compound, symmetry, system, functional, remark, surface energy [J/m2]
AuCuSn2, "Pnnm, No. 58", "(001)-oriented surface, slab thickness = 6.5 Å", PBEsol, doubtful: it includes the strain energy of another functional's geometry, 0.93
Ga2AlSbAs2, Imm2, "(100) surface, 6.2 Å film", PBEsol, -, 0.70
CoCu2, "C2/m, No. 12", "(110)-oriented surface, slab thickness = 7.1 Å", EAM (force field), -, 1.98
NiCuAl, "F-43m, No. 216", "(110)-oriented surface, slab thickness = 3.9 Å", PBE, -, 1.23
ordered Hf0.5Ti0.5O2, "Pmn21, No. 31", "(100)-oriented surface, slab thickness = 7.8 Å", PBE, doubtful: it includes the strain energy of another functional's geometry, 0.52
TiNbC2, "R-3m, No. 166", "(11-20)-oriented surface, slab thickness = 9.3 Å", PBE, doubtful: it includes the strain energy of another functional's geometry, 3.36
SnGe2O6, "C2/c, No. 15", "(001)-oriented surface, slab thickness = 5.3 Å", SevenNet-0 (machine-learned potential), -, 1.09
NaCl-type SrTe, -, "(110)-oriented surface, slab thickness = 18.7 Å", PBEsol, -, 0.64
Ba2Ag2PBi, "P-6m2, No. 187", "(11-20)-oriented surface, slab thickness = 7.1 Å", r²SCAN+D3(BJ), doubtful: it includes the strain energy of another functional's geometry, 0.86
CsCl-type LiAg, "Pm-3m, No. 221", "(110)-oriented surface, slab thickness = 4.4 Å", LDA, doubtful: it includes the strain energy of another functional's geometry, 0.78
CaSc2ZrO6, "P21/c, No. 14", "(010)-oriented surface, slab thickness = 5.1 Å", PBE, doubtful: it includes the strain energy of another functional's geometry, 0.66
epsilon-CoSi, -, "(001)-oriented surface, slab thickness = 6.6 Å", LDA, doubtful: it includes the strain energy of another functional's geometry, 2.36